DFT results

Within r²SCAN on HSE06 geometries, manganese at the zinc position (MnZn) in ZnO (charge +1, spin 2, about Cs symmetry, nucleus: Zn with 4 O at 1.95 to 2.00 Å, 3.32 Å from the atom with the most spin, mean of 2 alike) is found to have a quadrupole coupling eQVzz/h of ⁶⁷Zn of 10.7 MHz and a net spin on the atom (in its Voronoi cell) of 0.008 electrons.

The oxygen–aluminum complex (O$_{i}$–Al$_{Zn}$) in InGaZnO$_4$ (No. 10) (Ga and Zn ordered in rows, charge 0, spin 1/2, about C1 symmetry, nucleus: Zn with 5 O at 2.00 to 2.22 Å, 2.38 Å from the atom with the most spin) was studied in DD-PBE0 on HSE06 geometries (remark: this charge is never the stable one), where its quadrupole coupling eQVzz/h of ⁶⁷Zn equals -9.60 MHz and its net spin on the atom (in its Voronoi cell) equals 0.011 electrons.